Within harmonic transition-state theory on optB88-vdW//rev-vdW-DF2, the reaction AlCl₃* → AlCl₂* + Cl* on Al-terminated Al₃Ta(110) precovered with 8.6 CH₃O per nm² (1.4 nm² cell) (remark: the same calculation in rev-vdW-DF2 missed its lab check on clean surfaces' barriers; the surface itself rearranges; the layer rearranges into a lower form than its reference; it may split as it lands; the saddle has no imaginary mode on a rigid slab; counts from the reactant's rearranged layer; the top may be too high, as its layer is in a higher form than the reactant's; may be too fast, as any rise to the separated fragments isn't counted) is found to have a log10 of the forward rate coefficient in s⁻¹ at 200 °C of -7.9, a log10 of the forward rate coefficient in s⁻¹ at 300 °C of -4.7 and a log10 of the forward rate coefficient in s⁻¹ at 400 °C of -2.5.

freestanding monolayer h-BN with Pb substituted at the N site was studied in HSE06 (remark: the conduction band edge is a weakly bound state; such values missed their lab check), where its double donor level (2+/+) below Ec equals 7.03 eV, its donor level (+/0) below Ec equals 4.03 eV and its acceptor level (0/-) below Ec equals 1.70 eV.

Within r2SCAN+rVV10, a gain peak (mostly the O-H stretch of hydrogen-bonded OH bonded to Si) in the infrared difference spectrum (after less before, reacting groups only, field normal to the surface, 20 cm-1 line width) of the step O-HfBr3* + NH3 → O-HfBr2(NH2)* + HBr (earlier: HfBr4 binds at O-H and loses Br as HBr) on low-cristobalite SiO₂(101) (single-silanol coverage: 4.9 nm⁻²) (1.6 nm² cell) (remark: such values missed their lab check in r2SCAN+rVV10; the product may have lower forms) is found to have a harmonic wavenumber of 3120 cm^-1.

Within RPBE//r2SCAN+rVV10, the reaction HI(g) → I(surface) + 1/2 H2(g) on initially bare Nb(110), after adsorbing 1.1 I per nm² (0.92 nm² cell) (remark: r2SCAN+rVV10 missed its lab check) is found to have a cumulative average reaction energy up to this coverage, starting from zero of -2.40 eV.

An O atom (bonded to 2 In and 2 Zn; 2.61 Å from the defect) at an O vacancy holding two H (charge +2; as one H on metal and a hydroxyl; the missing O was bonded to 3 In and 1 Zn; nearest metals In at 2.1 Å, In at 2.1 Å, Zn at 2.5 Å, In at 2.6 Å and Zn at 3.2 Å) in a-In–Ga–Zn–O with cation ratio In:Ga:Zn = 2:1:3 was studied in LAK on r2SCAN geometries (remark: such values missed their lab check; a learned potential made the glass), where its C_Q (e²qQ/h) of ¹⁷O equals -2.97 MHz.

A C atom (in C6H5S; bonded to H and 2 C, and to Mo of the surface; C-C 1.43 to 1.44 Å, C-surface Mo 2.55 Å; one of 2 alike) of reacted PhSH (split into C6H5S (on Mo) and H (on Mo)) on clean Mo(110) (coverage 0.89 per nm²) was studied in r2SCAN ΔSCF on r2SCAN+rVV10 geometries (remark: not checked against measurements; other products may be lower), where its core-level C 1s binding-energy shift (relative to C bonded to H and 2 C in gaseous PhSH, C-C 1.39 to 1.40 Å, after adding the adsorbate-free surface's work function) equals -0.95 eV, its initial-state part of the C 1s shift (relative to C bonded to H and 2 C in gaseous PhSH, C-C 1.39 to 1.40 Å, after adding the adsorbate-free surface's work function) equals 1.79 eV and its final-state (screening) part of the C 1s shift (relative to C bonded to H and 2 C in gaseous PhSH, C-C 1.39 to 1.40 Å, after adding the adsorbate-free surface's work function) equals -2.74 eV.

the gas-phase protolysis WH2Cp2 + CH3CH2OH → WH(CH3CH2O)Cp2 + H2 was studied in transition-state theory with Eckart tunneling on r2SCAN-D4//ωB97X-D3(BJ) (remark: the same calculation in ωB97M-V missed its lab check on rates), where its log10 of the high-pressure-limit rate constant (cm³ molecule⁻¹ s⁻¹) at 100 °C equals -42.5, its log10 of the high-pressure-limit rate constant (cm³ molecule⁻¹ s⁻¹) at 200 °C equals -36.7, its log10 of the high-pressure-limit rate constant (cm³ molecule⁻¹ s⁻¹) at 300 °C equals -32.9 and its log10 of the high-pressure-limit rate constant (cm³ molecule⁻¹ s⁻¹) at 400 °C equals -30.1.

Within PBEsol on r2SCAN geometries, the Zr(V) defect in V₂N in P3̄1m (rich limits set by the pure elements or spontaneous vacancies, ignoring other compounds) (remark: not checked against measurements) is found to have a defect formation energy of dissolved Zr, V-rich chemical potentials, bulk Zr reference of 0.60 eV and a defect formation energy of dissolved Zr, N-rich chemical potentials, bulk Zr reference of -1.08 eV.

Within transition-state theory on HSE06-D3(BJ)//r2SCAN+rVV10 with a CCSD(T) cluster correction, the reaction Ge2H5* + H* → GeH2* + GeH4(g) (elimination from an adsorbed fragment; the group's GeH3 leaves with the other site's H, and its Ge atom bonds to that site) at the two atoms of one dimer (Ge-Ge2H5 and Ge-H) on 2×1-reconstructed Si(001) with all other surface sites terminated by H (2.36 nm² cell) (remark: not checked against measurements; this method's largest rise lies between other states) is found to have a common logarithm of the barrier-crossing rate coefficient in s⁻¹ at 400 °C of -4.2, a common logarithm of the barrier-crossing rate coefficient in s⁻¹ at 600 °C of 0.1, a common logarithm of the barrier-crossing rate coefficient in s⁻¹ at 800 °C of 2.8 and a common logarithm of the barrier-crossing rate coefficient in s⁻¹ at 1000 °C of 4.7.

Within optB88-vdW//rev-vdW-DF2, the reaction SiH4* → SiH3* + H* on Si-terminated TaSi2(10-12) precovered with 7.9 Br per nm² (1.53 nm² cell) (remark: the same calculation in rev-vdW-DF2 missed its lab check on clean surfaces' barriers; the layer has a lower arrangement that the search missed; the surface itself rearranges; the layer rearranges into a higher form than its reference, and a lower one may exist; may include a further rebuilding of the surface; getting through the layer probably has a higher barrier; it binds differently on the clean surface) is found to have a change in apparent activation energy relative to the clean surface, both measured from the gas phase of 1.88 eV.

The band of the less bonded N-H stretch of hydrogen-bonded NH2 bonded to Al (one mode per cell) at the reacting site after the step N-H* + HfCl4 → N-HfCl3* + HCl on NH₂/H-terminated AlN(101̄0) (one NH₂ on each surface Al, one H on each surface N) (0.9 nm² cell) was studied in PBEsol (remark: the product may have lower forms), where its average length of the bonds undergoing the stretching vibration equals 1.021 Å.

A Ga atom (bonded to 4 O; 2.95 Å from the defect) at an O vacancy (charge +2; the missing O was bonded to 3 In; nearest metals In at 2.4 Å, In at 2.6 Å, In at 2.8 Å, In at 2.8 Å and Ga at 2.9 Å) in amorphous In-Ga oxide (In:Ga = 3:1) was studied in LAK on r2SCAN geometries (remark: such values missed their lab check; a learned potential made the glass), where its ⁷¹Ga quadrupole coupling constant (C_Q) equals 7.9 MHz.